Computed values

| compound | theory | remark | result |
|---|---|---|---|
| Al2O3–PdW interface | r2SCAN meta-GGA | a learned potential made the glass | work function of the parted electrode 4.393 eV; unrelaxed work of separation 1.193 J/m² |
| Ag3Si on amorphous ZrO2 | r2SCAN meta-GGA | a learned potential made the glass | work function of the parted electrode 4.366 eV; unrelaxed work of separation 0.871 J/m² |
| ZrO2–Y3Ta interface | r2SCAN meta-GGA | a learned potential made the glass | work function of the parted electrode 3.073 eV |
| AlAu on amorphous HfO2 | r2SCAN meta-GGA | a learned potential made the glass | work function of the parted electrode 4.348 eV; unrelaxed work of separation 1.904 J/m² |
| Al2O3–crystalline IrMo interface, interfacial oxygen 4.5 nm⁻² | r2SCAN meta-GGA | a learned potential made the glass | work function of the parted electrode 5.431 eV; unrelaxed work of separation 1.807 J/m² |
| Al2O3–crystalline Ti3WN4 interface, interfacial oxygen 4.5 nm⁻² | r2SCAN meta-GGA | a learned potential made the glass | work function of the parted electrode 5.992 eV |
| Al2O3–crystalline Mo3ZrC4 interface, interfacial oxygen 2 nm⁻² | r2SCAN meta-GGA | a learned potential made the glass | work function of the parted electrode 4.805 eV; unrelaxed work of separation 2.531 J/m² |
| ZrO2–crystalline WN interface | r2SCAN meta-GGA | a learned potential made the glass | work function of the parted electrode 3.940 eV; unrelaxed work of separation 2.713 J/m² |
| HfSiO4–Mn3Lu interface | r2SCAN meta-GGA | a learned potential made the glass | work function of the parted electrode 2.952 eV; unrelaxed work of separation 2.322 J/m² |
| Al2O3–crystalline Ru3Zr interface, interfacial oxygen 7 nm⁻² | r2SCAN meta-GGA | a learned potential made the glass | work function of the parted electrode 4.167 eV; unrelaxed work of separation 2.987 J/m² |
| Al2O3–W3Ru interface | r2SCAN meta-GGA | a learned potential made the glass | work function of the parted electrode 4.310 eV; unrelaxed work of separation 2.212 J/m² |
| HfSiO4–largely disordered Hf3Ir interface, interfacial oxygen 7 nm⁻² | r2SCAN meta-GGA | a learned potential made the glass | work function of the parted electrode 3.869 eV |